We ran DFT-r2SCAN on S at the [-111] Σ13 (431) symmetric tilt grain boundary in fcc Cu (solute at the most compressed Cu site of the GB, 1 atom per 0.98 nm²) (remark: this method missed its lab check) and found that its segregation energy relative to a substitutional site in bulk Cu (negative = favorable segregation) is -0.14 eV.